Simulation summary

We ran ωB97M-V/C-PCM//B3LYP-D4 on aqueous Si–N cleavage in a silicon nitride cluster model (ring SiF2NH(SiH2NH)2, site SiF2-NH, etching species HF2⁻) (3 added explicit waters, c(etchant) = 1 mol/L, associative path instead of the lowest path located) (remark: this method missed its lab check; ωB97M-V's Si-N barriers are far below those from measured etch rates) and found that its Δ‡G at 25 °C (greatest increase from the reactants or any preceding local minimum) is 67.3 kJ mol⁻¹.
When a free-standing (211) slab of antipolar orthorhombic (Pbca) ZrO2 with 5 cation layers (top and bottom surfaces each with 4 H2O added per 91 Å², Miller indices of the 10.1 × 5.3 × 5.1 Å cell) is calculated with r2SCAN+rVV10 (remark: the same calculation in HSE06 missed its lab check; sensitive to the arrangement of H; the k-mesh can miss a band edge), the ionisation potential from the bulk valence band maximum averaged over the two faces is 6.42 eV.